Calculations on the (010) surface of MgZnS2 [Pnma] (3.7 Å film) with r²SCAN+D3(BJ)-ATM (remark: doubtful: the cells may differ in a second way, such as a distortion that only some of them made, so their differences needn't come from the stated change) yield a calculated band gap of 3.82 eV.

With r²SCAN+D3(BJ)-ATM, we obtain for a sheet of ZrBrCl [P21/m] (2 layers) a calculated band gap of 0.54 eV.

With r²SCAN, we obtain for the (100) surface of AcOCl (actinium oxychloride) [P4/nmm, No. 129] (t_film = 6.3 Å) a calculated band gap of 3.96 eV.

With PBEsol, we obtain for the (100) surface of MnGe2 [I4/mcm, No. 140] (t_film = 11.7 Å) a calculated band gap of 0.00 eV.

Calculations on the (100) surface of Ti2ZnAl3 [Cmmm] (5.8 Å film) with HSE12s yield a calculated band gap of 0.00 eV.

Calculations on the (101) surface of Sc2RuZn2 [I4/mmm, No. 139] (t_film = 6.3 Å) with PBEsol yield a calculated band gap of 0.00 eV.

With EV93, we obtain for CsCaI3 (cesium calcium iodide) [R-3c, No. 167] a calculated band gap of 4.28 eV.

Calculations on SnGeSSe3 [P21/m, No. 11] with HSE12s yield a calculated band gap of 0.85 eV.